Computed values

Within Boltzmann equation in r2SCAN, with Mn's mass set to 24.3, Mg2MnF6 (P42/mnm) (temperature: 300, mass of: Mn, mass: 24.3) (remark: without scattering by spins) is found to have a phonon thermal conductivity along the b axis at T = 300 K from r²SCAN Boltzmann transport calculations with the mass of one atomic species modified of 9.91 W/m·K and a c-axis lattice thermal conductivity at 300 K from the Boltzmann transport equation in r2SCAN with the atomic mass of one element altered of 13.46 W/m·K.